a free-standing (111) slab of monoclinic (P21/c) Hf0.5Zr0.5O2 with 5 cation layers (Hf/Zr alternating plane by plane, after adsorption of 4 HF per side per 49 Å² cell) was studied in r²SCAN+rVV10 (remark: not checked against measurements), where its γ_surf (mean of both faces, relative to the crystal and free HF at 0 K) equals -0.83 J m-2, its energy above the monoclinic bulk (space group P21/c), with HF referenced to the free molecule at 0 K equals -253.3 meV per cation and its adsorption energy per HF relative to the bare film (negative if favorable) equals -1.890 eV. Within one-shot HSE06 on r²SCAN+rVV10 orbitals and geometries, a free-standing (011) film of 8 cation layers cut from polar orthorhombic (Pca21) ZrO2 (polar axis c, at +1.5% biaxial strain, with 1 × (OH⁻ added on the positive face and H⁺ added on the negative face) per 39 Å² cell) (remark: not checked against measurements) is found to have a γ_surf (mean of both faces, relative to the equally strained crystal and free H2O at 0 K) of 1.06 J m-2, an energy relative to the bulk monoclinic (P21/c) phase without strain and free H2O at 0 K of 404.5 meV per cation and a parent-crystal energy at the film's strain, referenced to the bulk monoclinic P21/c phase at zero strain of 80.6 meV per cation. Within HSE06 on r²SCAN+rVV10 geometries, an unsupported 8-cation-layer (011) slab cleaved from ferroelectric o-HfO2 (Pca21) (polarization axis c, -3% applied biaxial strain, 1 OH⁻ bound to the positively poled surface and as many H⁺ to the negatively poled one per 35 Å² cell) (remark: not checked against measurements; it may have no barrier to the lower form; only metastable) is found to have a γ_surf (mean of both faces, relative to the equally strained crystal and free H2O at 0 K) of 1.08 J m-2, an energy relative to the bulk monoclinic (P21/c) phase without strain and free H2O at 0 K of 449.2 meV per cation and a H2O uptake energy of the bare film, normalised to the number of charge pairs placed on its faces (negative if favourable) of -4.215 eV.